Simulation summary

r2SCAN+rVV10 with HSE06 band edges + a hydrogenic model with r2SCAN's band mass run on Bi1 Sb1 Te3 in No. 10, I atom occupying a Te lattice site, ordered alloy, 2n site with mixed 1 Sb / 2 Bi coordination, mean neighbour distance 3.04 Å (remark: an unsure finite-size correction; spin-orbit coupling matters here, and is left out; this method missed its lab check) finished: transition level above valence band (+1/0) = 0.60 eV, transition level below conduction band (+1/0) = 0.00 eV
LAK on r2SCAN geometries run on amorphous In-Ga oxide (In:Ga = 2:1), O atom (bonded to 4 In; 2.91 Å from the defect) at interstitial H (charge +1; as a hydroxyl; nearest metals Ga at 2.3 Å, In at 2.4 Å, Ga at 2.6 Å, In at 3.0 Å and In at 3.4 Å) (remark: such values missed their lab check; a learned potential made the glass) finished: quadrupole coupling C_Q of ¹⁷O = -1.85 MHz